| Crystal | Space group | System | Theory | Remark | Result |
|---|---|---|---|---|---|
| initially bare Al(110), then modified (added Cl: 1.1 per nm²) | - | recoil ejection of Cl from the surface, kick along the outward normal to the Cl atom, which has 1 Cl-Al bond to the surface and is outermost, 0.90 nm² cell at 0 K, one trajectory after a recoil of 4.867 eV | r2SCAN molecular dynamics | the fragment may still share charge with the slab where its flight was stopped | restoring force on Cl at 111.29 fs 0.15 eV/Å |
| Ni3 Si1 | Pm-3m | vacancy-mediated Cu diffusion, on the Ni sublattice, in a pair with one Ni vacancy | PBEsol on r2SCAN geometries | not checked against measurements | solute–vacancy binding energy (positive = attractive) 0.07 eV |
| hydroxylated monoclinic HfO2(001) (bridging OH density 7.6 nm⁻²) | - | band of the O-H stretch of hydrogen-bonded OH bonded to two Hf (3 modes per cell) at the reacting site before the step O-H* + MoO2Cl2 → O-MoO2Cl* + HCl, 1.1 nm² per periodic cell | DFT-PBEsol | not checked against measurements | surface-normal component of the infrared intensity per cell 7.7 km/mol |
| amorphous In-Ga-Zn oxide (In:Ga:Zn = 1:4:1) | - | O atom (bonded to 1 In and 2 Ga; 3.14 Å from the defect) at an O vacancy (charge +2; the missing O was bonded to 1 In and 3 Ga; nearest metals Ga at 2.1 Å, Ga at 2.2 Å, Ga at 2.3 Å, In at 2.5 Å and Ga at 3.1 Å) | DFT (r2SCAN) | such values missed their lab check; a learned potential made the glass; includes a lasting rearrangement of the glass | C_Q(¹⁷O) 5.19 MHz; η (EFG) 0.50 |
| C diffusion along the coincidence interface of Cu(001) with TiN(001) | - | periodic interface cell with 13:9 surface cells, 33.7° between the lattices, TiN strain 1.5% × 1.5% | RPBE | the same calculation in r2SCAN missed its lab check; an idealized interface | Em of interstitial C along [110] 1.10 eV; Em of interstitial C along [-110] 1.10 eV |
| pristine Cu2O(111) | - | C atom (bonded to 2 C and N) of intact adsorbed aniline, at a coverage of 0.81/nm² | r2SCAN ΔSCF on r2SCAN+rVV10 geometries | not checked against measurements; another termination may be more stable; the surface is metastable, as it has a lower form; includes a rearrangement of the slab | initial-state part of the C 1s shift (relative to C bonded to N and 2 C in gaseous aniline) 1.57 eV |
| a Si dangling bond (backed by three O) with added SH near the interface of nitrided SiO2 on Si(001) | - | 5.9 Å into the amorphous SiO2 from interface 1 | HISS | one site in one model; the site was built around H, so may be tight; a lower structure may be missing; not checked against measurements | passivation reaction energy (negative if exothermic) exchanging atoms with orthorhombic S8 and H2 molecules (Fermi level at mid-gap of Si) -1.14 eV; ΔE_pass (from H2S, 1/2 H2 released, EF at Si midgap, negative if exothermic) -0.64 eV |
| Ga1 N1 | - | Li_Ga-Li_i complex, charge +1, spin 1, about Cs symmetry, nucleus: Ga with 4 N at 1.92 to 1.94 Å, 1.94 Å from the atom with the most spin, mean of 2 alike | hybrid DFT (HSE06) | the isotropic part lacks core polarization | ⁶⁹Ga isotropic hyperfine coupling -52.4 MHz; anisotropic part (A∥ − a_iso)/2 of the ⁶⁹Ga hyperfine interaction 0.70 MHz |
| CH on Rh(100) | - | - | optB88-vdW//rev-vdW-DF2 | the same calculation in rev-vdW-DF2 missed its lab check | energy of formation from CH4(g) and H2(g) 0.41 eV |
| tetragonal (P42/nmc) HfO2 with Ce on 12.5% of the cation sites | - | clamped to the polar phase's (001) plane at -2% biaxial strain, in its own lowest orientation, one quasi-random Hf28Ce4O64 cell | DFT-PBEsol | the same calculation in r2SCAN+rVV10 missed its lab check; the tetragonal cell is distorted, and is tetragonal only on average | total energy relative to the ferroelectric orthorhombic (Pca2_1) film 32.4 meV per formula unit |
| elementary step SiHCl3* → SiCl3* + H* on CoSi(100) (Co/Si termination) precovered with 1.9 ethylcyclopentadienyl (EtCp) per nm² | - | slab cell with a surface area of 1.56 nm² | rev-vdW-DF2 | this method missed its lab check on clean surfaces' barriers; any barrier to entering the layer is left out | saddle-point energy with respect to the gaseous reactant -0.15 eV |
| gaseous Se(SH)2 | - | name: bis(sulfanyl)selenium | binary-encounter-Bethe (BEB) theory on G0W0 levels//ωB97X-D3(BJ) | not checked against measurements | ionization rate constant Kiz for Maxwellian electrons at Te = 2 eV 6e-16 m³/s; ionization rate constant Kiz for Maxwellian electrons at Te = 3 eV 4.3e-15 m³/s; ionization rate constant Kiz for Maxwellian electrons at Te = 5 eV 2.5e-14 m³/s; ionization rate constant Kiz for Maxwellian electrons at Te = 10 eV 1.1e-13 m³/s |
| reaction Ni(iPr-dad)2* → Ni(iPr-dad)* + iPr-dad* on Ni/Si-terminated NiSi(010) (axes b < a < c) | - | iPr-dad: 1,4-diisopropyl-1,4-diazabutadiene | rev-vdW-DF2 | this method missed its lab check; the surface itself rearranges; the barrier may be far too high, as the path may not begin at the reactant's lowest pose; the saddle is mainly another motion than the bond's breaking | intrinsic activation energy of the surface step, from the adsorbed reactant 0.67 eV; saddle-point energy with respect to the gaseous reactant -2.67 eV |
| amorphous Si3N4 with 4.3 NH2 and 4.3 NH per nm² | - | band of the Si-N stretch of NH2 bonded to Si (mixed with the motion of the slab's own bonds; the higher in wavenumber of 2 such; one mode per cell) at the reacting site after the step N-H* + HfCl4 → N-HfCl3* + HCl, 1.2 nm² cell | DFT-PBEsol | such values missed their lab check in r2SCAN+rVV10; one small patch, and a learned potential made the glass; the product may have lower forms | wave number (harmonic) 887 cm⁻¹ |
| amorphous InGaZnO4 | - | Zn atom (neighbours O at 1.90, 1.94 and 2.14 Å; H at 1.62 Å; nearest metal Ga at 3.05 Å; 1.62 Å from the defect) at interstitial H (charge -1; as H on metal; nearest metals Zn at 1.6 Å, In at 1.9 Å, Zn at 2.5 Å, Ga at 3.5 Å and Ga at 3.5 Å) | HSE06 ΔSCF on r2SCAN geometries | not checked against measurements; a learned potential made the glass; usually not the lowest form at this charge; without the cell's charged background, about 0.2 eV higher per unit of positive charge | Zn 2p core-level binding energy shift relative to the Zn average in the defect-free film -0.05 eV |
| gaseous ZrF4(NMe3) | - | name: tetrafluoro(trimethylamine)zirconium | binary-encounter-Bethe (BEB) theory on G0W0 levels//ωB97X-D3(BJ) | not checked against measurements | total cross section for ionization by electron impact at 12 eV 0.0753 Å²; total cross section for ionization by electron impact at 15 eV 0.625 Å²; total cross section for ionization by electron impact at 20 eV 4.13 Å²; total cross section for ionization by electron impact at 30 eV 10.1 Å²; total cross section for ionization by electron impact at 50 eV 16.2 Å²; total cross section for ionization by electron impact at 70 eV 18.3 Å² |
| clean (110) surface of tungsten | - | band of the W-O stretch of O bonded to Mo and three W (mixed with the antisymmetric W-O stretch of O bonded to Mo and three W; antisymmetric Mo-O stretch of O bonded to Mo and three W; the 3rd highest in wavenumber of 3 such; one mode per cell) at the reacting site after the step MoO2Cl* → MoO2* + Cl* (earlier: MoO2Cl2 dissociates at its bond to Cl), 1.1 nm² per periodic cell | DFT-PBEsol | such values missed their lab check in r2SCAN+rVV10; other bonds also changed, which the equation doesn't show; the product may have lower forms | wave number (harmonic) 318 cm⁻¹ |
| Al1 N1 | - | Na_Al, overall spin moment 2 μB when the defect charge is 0, 1 μB when it is -1, metastable arrangement when it is -1 | DD-r2SCAN | such values missed their lab check | Franck–Condon energy EFC in final charge state 0, from the ground-state geometry of initial charge state -1 0.77 eV; SHR in charge state 0, from the geometry of charge state -1 12; 1D effective phonon energy ħΩ, charge 0, 0/-1 CCD 57 meV; Franck–Condon energy EFC in final charge state -1, from the ground-state geometry of initial charge state 0 0.84 eV; SHR in charge state -1, from the geometry of charge state 0 12; 1D effective phonon energy ħΩ, charge -1, 0/-1 CCD 62 meV |
| α-cristobalite SiO2(101) with 4.9 single silanols per nm² | - | gain peak (mostly the C-H stretch of CH bonded to two C and Ru) in the infrared difference spectrum (after less before, reacting groups only, field normal to the surface, 20 cm-1 line width) of the step O-H* + Ru(EtCp)(dmpd) → O-Ru(dmpd)* + EtCpH (dmpd = 2,4-dimethylpentadienyl), 1.6 nm² cell | r2SCAN+rVV10 | such values missed their lab check in r2SCAN+rVV10; the product may have lower forms | wave number (harmonic) 3114 cm⁻¹ |
| rutile SnO2 | - | In_Sn-N_O complex, charge +3, spin 1/2, about C1 symmetry, nucleus: Sn with 6 O at 2.01 to 2.16 Å, 3.18 Å from the atom with the most spin | PBEsol on HSE06 geometries | - | Voronoi spin population of the atom 0.001 electrons |
| Cd1 Te1 | - | Os_Cd, spin-polarized, total moment 0 μB at charge state +2 and 1 μB at charge state +1 | HISS | such values missed their lab check | vertical emission energy for radiative capture of an electron by the defect in charge state +2 1.09 eV; vertical optical ionization energy, electron to the conduction band, initial charge state +1 1.74 eV; classical (Franck-Condon) emission energy for radiative hole capture at charge +1 0.11 eV; vertical valence-band-to-defect transition energy, initial charge +2 0.76 eV |
| Ge | - | C_Ge-O_i complex, at the measured lattice, charge 0, Cs symmetry, local vibrational mode: the highest of 5, an asymmetric Ge-O-Ge stretch | DFT (r2SCAN) | - | wave number within the harmonic approximation 862 cm⁻¹; harmonic wavenumber for a supercell of 64 lattice sites with single-k-point sampling 874 cm⁻¹; harmonic LVM frequency with the defect's ¹⁶O replaced by ¹⁸O 818 cm⁻¹ |
| cubic La2O3 | Ia-3 | B_O | hybrid DFT (HSE06) | r2SCAN misplaces the host's 4f levels; an unsure finite-size correction; the host's gap may be too narrow | E(4+/5+) - E_VBM 2.54 eV; E_CBM - E(4+/5+) 2.40 eV |
| H2O2 oxidation of the Si-H bond in SiH(NH2)2-H, a cluster model of hydrogen-rich nitride or polysilazane, in water | - | 3 more waters included explicitly, 1 mol dm⁻³ etchant, oxidation proceeds stepwise | DLPNO-CCSD(T)/CBS//B3LYP-D4 plus ωB97M-V/SMD solvation | this method missed its lab check; in ωB97M-V/SMD it lies below a neighboring minimum, so is no barrier from that side | G_rel of the 2nd TS (2 H transfers, T = 25 °C, zero at isolated reactants) 57.3 kJ mol⁻¹ |